Calculated properties

## amorphous In-Ga-Zn oxide (In:Ga:Zn = 3:2:1), O atom (bonded to 2 In and 1 Zn; to 2 In, 1 Ga and 1 Zn without the defect; 3.43 Å from the defect) at interstitial H (charge -1; as H on metal; nearest metals Ga at 1.6 Å, In at 2.3 Å, Zn at 2.7 Å, In at 2.8 Å and In at 3.3 Å)
DFT-r2SCAN results
remark: not checked against measurements; a learned potential made the glass; usually not the lowest form at this charge; without the cell's charged background, about 0.2 eV higher per unit of positive charge; with the core hole its sign may differ
initial-state chemical shift of the O 1s binding energy from its mean in the defect-free film: -0.22 eV
initial-state O 1s core-level binding energy shift relative to the same atom in the defect-free structure: -0.17 eV

## a-InGaZnO (In:Ga:Zn = 2:1:3), O atom (bonded to 2 Ga and 1 Zn; 3.10 Å from the defect) at interstitial H (charge +1; as a hydroxyl; nearest metals Zn at 2.4 Å, Zn at 2.5 Å, Zn at 2.6 Å, Ga at 2.9 Å and Zn at 3.2 Å)
DFT-r2SCAN results
remark: not checked against measurements; a learned potential made the glass; includes a lasting rearrangement of the glass; without the cell's charged background, about 0.2 eV higher per unit of positive charge; with the core hole its sign may differ
initial-state chemical shift of the O 1s binding energy from its mean in the defect-free film: 0.29 eV
initial-state O 1s core-level binding energy shift relative to the same atom in the defect-free structure: -0.04 eV

## a-InGaZnO₄ (cooling rate 3 K/ps), O atom (bonded to 1 In, 1 Ga and 1 Zn; 3.65 Å from the defect) at an O vacancy (charge +2; the missing O was bonded to 1 In and 1 Ga; nearest metals In at 2.3 Å, Zn at 2.9 Å, Ga at 3.1 Å, In at 3.2 Å and In at 3.3 Å)
DFT-r2SCAN results
remark: not checked against measurements; a learned potential made the glass; includes a lasting rearrangement of the glass; without the cell's charged background, about 0.2 eV higher per unit of positive charge; with the core hole its sign may differ
initial-state chemical shift of the O 1s binding energy from its mean in the defect-free film: 0.38 eV
initial-state O 1s core-level binding energy shift relative to the same atom in the defect-free structure: 0.26 eV

## amorphous In-Ga oxide (In:Ga = 1:2), O atom (neighbours Ga at 1.86 Å (which has 4 O), Ga at 1.87 Å (3 O), In at 2.27 Å (6 O); 2.2 Å from the defect) at an O vacancy (charge 0; the missing O was bonded to 1 In and 2 Ga; nearest metals Ga at 1.2 Å, In at 2.2 Å, Ga at 2.6 Å, Ga at 2.8 Å and Ga at 3.5 Å)
DFT-r2SCAN results
remark: not checked against measurements; a learned potential made the glass; with the core hole its sign may differ
initial-state chemical shift of the O 1s binding energy from its mean in the defect-free film: -0.05 eV
initial-state O 1s core-level binding energy shift relative to the same atom in the defect-free structure: 0.50 eV

## indium gallium oxide (amorphous, 1 In per 5 Ga), O atom (bonded to 2 Ga; 3.20 Å from the defect) at an O vacancy holding two H (charge 0; as two H on metals; the missing O was bonded to 3 Ga; nearest metals Ga at 1.9 Å, Ga at 1.9 Å, Ga at 2.1 Å, Ga at 3.1 Å and Ga at 3.6 Å)
DFT-r2SCAN results
remark: not checked against measurements; a learned potential made the glass; with the core hole its sign may differ
initial-state chemical shift of the O 1s binding energy from its mean in the defect-free film: -0.28 eV
initial-state O 1s core-level binding energy shift relative to the same atom in the defect-free structure: 0.12 eV

## amorphous Ga-Zn oxide (Ga:Zn = 1:1), O atom (bonded to 3 Ga and 1 Zn; 3.37 Å from the defect) at an O vacancy holding one H (charge +1; as H on metal; the missing O was bonded to 2 Ga and 2 Zn; nearest metals Ga at 1.8 Å, Ga at 2.1 Å, Zn at 2.4 Å, Zn at 2.4 Å and Zn at 3.5 Å)
DFT-r2SCAN results
remark: not checked against measurements; a learned potential made the glass; without the cell's charged background, about 0.2 eV higher per unit of positive charge; with the core hole its sign may differ
initial-state chemical shift of the O 1s binding energy from its mean in the defect-free film: 0.48 eV
initial-state O 1s core-level binding energy shift relative to the same atom in the defect-free structure: 0.21 eV